compound	symmetry	system	theory	result
B$_{2}$O$_{4}$Sr	Pbcn	-	HSE06	formation energy from the elements -2.81 eV/atom
LiTa7O12	P-31m	-	HSE06	calculated band gap E$_{g}$ 0.57 eV
chalcopyrite MgSb$_{2}$Si	-	-	HSEsol	mean atomic volume 29.4 Å^3/atom
Ta4FeSiB2	I4/mcm	(111) surface	r2SCAN	E$_{surf}$ 3.25 J/m^2
CsMoS$_{2}$Se$_{2}$Ta	Pmm2	no spin	r2SCAN+rVV10	mean atomic volume 24.6 Å^3/atom
CaNa$_{2}$P$_{4}$Ru$_{4}$	I4/mmm	-	r2SCAN	mean atomic volume 17.1 Å^3/atom
GeHf	Cmcm	-	r2SCAN+rVV10	formation energy from the elements -0.70 eV/atom
Cl$_{6}$Cs$_{2}$LiLu	Fm$\bar{3}$m	-	r2SCAN+rVV10	shear modulus 15 GPa; tensile modulus 39 GPa